First-principles data

chalcopyrite AlAgS2(110) surface, 4.0 Å thick by PW91 (remark: doubtful: it includes the strain energy of another functional's geometry) → surface energy 0.4 J/m²
ZrGe (P63/mmc), (10-10) surface, 6.6 Å film by PBEsol (remark: doubtful) → density of states within about 0.2 eV of the Fermi level 0.378 states/eV per atom